{"formula": "bare bixbyite In2O3(111)", "case": "surface In atom (bonded to 5 O, and to O of the adsorbate; 1.2 Å below the adsorbate-free surface's top heavy atom; one of 2 alike) beside intact adsorbed hexafluoroacetylacetone (enol), coverage 0.56 per nm²", "xc": "r2SCAN+rVV10", "minimum In–O bond length [Å]": 2.12, "largest bond length d(In–O) [Å]": 2.26, "In–O bond length to the adsorbate [Å]": 2.23}